DFT results

When As2 Au1 Co1 Pd2 (space group P-4m2) is calculated with AM05, the N(E) within ~0.2 eV of EF is 0.646 states/eV per atom, the degree of spin polarisation around EF is 2.69 % and the highest spin magnetic moment among all atomic sites is 1.231 μ_B.